At the PET-OMat-S (machine-learned potential) level, rhombohedral FeBiSc₂O₆ in R3 (remark: without LO-TO splitting) shows a highest-frequency Γ mode without LO–TO splitting of 616 cm-1.
According to ADP (force field), α-zirconium in P6₃/mmc (remark: without LO-TO splitting) has a highest-frequency Γ mode without LO–TO splitting of 181 cm-1.